{"compound": "wurtzite gallium mononitride", "system": "Tc at the Ga position, charge +1, spin 1/2, about Cs symmetry, nucleus: Ga with 4 N at 1.93 to 1.97 Å, 3.26 Å from the atom with the most spin, mean of 2 alike", "method": "DD-PBE0 on HSE06 geometries", "e²qQ/h for ⁶⁹Ga [MHz]": 11.8, "spin density integrated over the atom's Voronoi cell [electrons]": 0.002}